{"compound": "D019 Ti3Ga", "space_group": "P63/mmc", "system": "(0001) surface, 11.5 Å film", "method": "r2SCAN meta-GGA", "γ_surf [J/m²]": 2.11}
{"compound": "zincblende GaP(110) surface", "system": "t_film = 3.8 Å", "method": "DFT (PBEsol)", "γ_surf [J/m²]": 0.70, "experiment": "surface energy = 0.94 J/m² ((110) face, fracture energy, fracture experiments)"}
{"compound": "TaMo2SbN2", "space_group": "P4mm", "system": "(110) surface, 8.7 Å film", "method": "DFT (PBEsol)", "γ_surf [J/m²]": 1.29}
{"compound": "BiSbSe3", "space_group": "Pnma", "system": "(100) surface, 11.6 Å film", "method": "DFT (PBE)", "γ_surf [J/m²]": 0.04}
{"compound": "rocksalt MgO(110) surface", "system": "t_film = 17.9 Å", "method": "rigid-ion Morse (force field)", "γ_surf [J/m²]": 2.02, "experiment": "MgO (Fm-3m): mean surface energy = 1 J/m² (298 K, in vacuum or inert gas)"}
{"compound": "NiAs-type FeTe(11-20) surface", "system": "t_film = 6.0 Å", "method": "SevenNet-l3i5 (machine-learned potential)", "γ_surf [J/m²]": 0.64}
{"compound": "CaBi2(001) surface", "space_group": "Cmcm, no. 63", "system": "t_film = 6.8 Å", "method": "revPBE+D3(BJ)", "remark": "doubtful: it includes the strain energy of another functional's geometry", "γ_surf [J/m²]": 1.01}
{"compound": "Heusler MnFe2Si(110) surface", "system": "t_film = 7.7 Å", "method": "DFT-LDA", "γ_surf [J/m²]": 2.86}